DFT results

| compound | space group | theory | result |
|---|---|---|---|
| Ti2Mn2Ir2GaGe | P-4m2 | r2SCAN meta-GGA | V/N 14 Å3/atom |
| Ag2Zn3Al2 | C2/m | r2SCAN meta-GGA | average QTAIM atomic volume of Ag 20.2 Å3; average QTAIM atomic volume of Zn 14.8 Å3; average QTAIM atomic volume of Al 12.4 Å3 |
| La3Mn4Sn4 | Immm | r2SCAN meta-GGA | Mn-projected spin moment magnitude from a calculation with spin-orbit coupling 4.04 Bohr magnetons |
| La8CoRh2Cu | P2/m | r2SCAN meta-GGA | La–Co nearest-neighbor distance 2.69 Å; La–Rh nearest-neighbor distance 2.81 Å; La–Cu nearest-neighbor distance 2.93 Å |
| NiAs-type ZrTe | - | r2SCAN meta-GGA | Zr 4d PDOS at EF (states/eV/Zr atom) 0.68; Te 5s PDOS at EF (states/eV/Te atom) 0.004; Te 5p PDOS at EF (states/eV/Te atom) 0.035 |
| CrF3·9H2O | R3 | r2SCAN+U+rVV10 | occupation n_2p per F atom 5.7; VBM-referenced center of mass of the occupied F 2p partial DOS -2.56 eV |
| CeRhAs | Pnma | r2SCAN meta-GGA | electron effective mass along a 4.9 m₀; electron effective mass along [001] 14 m₀; electron effective mass along [010] 14 m₀ |
| CsScPuBr6 | C2 | r2SCAN+rVV10 | site-resolved magnetic moment (Sc) 0.31 Bohr magnetons; site-resolved magnetic moment (Pu) 5.22 Bohr magnetons |
| LaCmPo6 | Amm2 | r2SCAN+rVV10 | abs(ms) on Cm (SOC) 6.79 Bohr magnetons |
| Y4Ta2Sn3C3 | C2/c | r2SCAN meta-GGA | intraband plasma frequency 2.48 eV; root-mean-square Fermi velocity 3.64 ×10⁵ m/s; bulk resistivity × electron mean free path 30.7 ×10⁻¹⁶ Ω m²; ħω_p,min 1.54 eV; maximum plasma frequency 3.08 eV; ρλ along the most favorable axis 20.6 ×10⁻¹⁶ Ω m² |
| Rb3IrF7 | Cm | r2SCAN meta-GGA | magnetization M 0.1 μ_B/atom |
| RbLiZn2O3 | P4_2/mnm | r2SCAN meta-GGA | occupation n_4p per Rb atom 5.9; VBM-referenced center of mass of the occupied Rb 4p partial DOS -10.17 eV; occupation n_3d per Zn atom 9.9; VBM-referenced center of mass of the occupied Zn 3d partial DOS -4.66 eV; occupation n_2p per O atom 5.4; VBM-referenced center of mass of the occupied O 2p partial DOS -2.09 eV |